{"compound": "CsRbAgSbI6", "space_group": "P4mm, No. 99", "method": "PET-MAD-S 1.6 (machine-learned potential)", "heat of formation [eV atom⁻¹]": -1.05}
{"compound": "RuNiAgAl2", "space_group": "I4mm, No. 107", "system": "Ir replacing Ru, 1 out of 5", "method": "AM05", "remark": "doubtful: it includes the strain energy of another functional's geometry", "ΔE_sub [eV]": -0.81}
{"compound": "Mn3Sn(0001) surface", "space_group": "P6_3/mmc, No. 194", "system": "4.2 Å thin film", "method": "MACE-MPA-0 (machine-learned potential)", "specific surface energy [J/m^2]": 1.15}
{"compound": "AlB5N6", "space_group": "P31m, No. 157", "method": "MACE-MPA-0+D3(BJ) (machine-learned potential)", "excess enthalpy over a mechanical mixture of P63mc AlN and P63mc BN [meV per atom]": 161.6}
{"compound": "ZrRuP", "space_group": "Pnma", "system": "(001) surface, 7.3 Å film", "method": "GGA-PBEsol", "mean distance to the closest neighbouring atom [angstrom]": 2.455, "slab thickness between the outermost nuclei [angstrom]": 6.035, "smallest interatomic separation [angstrom]": 2.328}
{"compound": "orthorhombic tridymite (SiO2)", "space_group": "C2221", "system": "(110) surface, 13.2 Å film", "method": "r²SCAN", "remark": "doubtful: it includes the strain energy of another functional's geometry", "specific surface energy [J/m^2]": 1.95, "experiment": "SiO2 (phase not stated): mean surface energy 0.287 J/m²"}
{"compound": "MgZn2O3(010) surface", "space_group": "Imm2, No. 44", "system": "19.6 Å thin film", "method": "GGA-PBE", "ionization potential (IP) [eV]": 6.12}
{"compound": "ordered HgTe0.75Se0.25", "space_group": "P-43m, No. 215", "method": "SevenNet-l3i5 (machine-learned potential)", "cell volume per atom [A^3/atom]": 35.5}
{"compound": "Na4Mg4Sb3P", "space_group": "Cm", "system": "neutral Na vacancy (site 4 of 4), 48-atom cell", "method": "GGA-PBEsol", "calculated widest DOS gap near the Fermi level EF [eV]": 0.509, "calculated ε(lowest unoccupied) − ε(highest occupied) [eV]": 0.000}
{"compound": "SnGeSi(11-20) surface", "space_group": "P3m1, No. 156", "system": "slab thickness 6.2 Å, H-passivated", "method": "optB86b-vdW", "CBM depth below vacuum [eV]": 3.49}
{"compound": "TaNb2N3", "space_group": "P-6m2, No. 187", "system": "neutral Ta vacancy, 24 atoms per supercell, pure elements as reference", "method": "GGA-PBEsol", "formation energy [eV]": 4.07}
{"compound": "TiGeSi", "system": "film, in (010) orientation,, approximately 9 Å thick, indexed in the ordered unit cell, with C on the outermost Ge sites", "method": "GGA-PBE", "WF [eV]": 3.25}